Calculations on an isolated slab with 6 metal-atom layers built from bulk P42/nmc ZrO<sub>2</sub> in the (110) orientation (O exchanged for NH on both surfaces at 1 per 26 Å² each, indexed to lattice parameters 3.6, 3.6 and 5.2 Å) with HSE06 on r²SCAN+rVV10 geometries (remark: not checked against measurements; the bare film is only metastable; it may have no barrier to the lower form; sensitive to the arrangement of H; only metastable) yield a change in ionisation energy from the bare film (from the bulk band edge, mean of both faces) of -0.98 eV.